Computed values

## CSi3 (R3m)
GFN1-xTB (tight binding) results
remark: doubtful: it relaxed to a cell whose proportions differ from the given one's by over 8%
wavenumber of the lowest-lying optical phonon at the Brillouin zone centre (negative if imaginary): 133.5 cm^-1

## Mg2SiO4 (P-3m1), +1.5% biaxial strain in the (10-10) plane
rigid-ion Morse (force field) results
wavenumber of the lowest-lying optical phonon at the Brillouin zone centre (negative if imaginary): 101.0 cm^-1

## Ni2CuInSb (P3m1)
MACE-MPA-0 (machine-learned potential) results
wavenumber of the lowest-lying optical phonon at the Brillouin zone centre (negative if imaginary): 76.67 cm^-1

## rhombohedral magnesium germanium nitride (MgGeN2) (R3m), -1.6% (0001) biaxial strain
GGA-PBEsol results
wavenumber of the lowest-lying optical phonon at the Brillouin zone centre (negative if imaginary): 143.7 cm^-1

## cubic SiGe7 (P-43m)
LDA results
wavenumber of the lowest-lying optical phonon at the Brillouin zone centre (negative if imaginary): 77.88 cm^-1

## TaN (P63/mmc)
r²SCAN results
wavenumber of the lowest-lying optical phonon at the Brillouin zone centre (negative if imaginary): 118.2 cm^-1

## tetragonal LaSc2S4Cl (P4/mmm)
PET-MAD-S 1.6 (machine-learned potential) results
wavenumber of the lowest-lying optical phonon at the Brillouin zone centre (negative if imaginary): 57.68 cm^-1

## Hg5S3Se2 (R3m)
LDA results
wavenumber of the lowest-lying optical phonon at the Brillouin zone centre (negative if imaginary): 17.35 cm^-1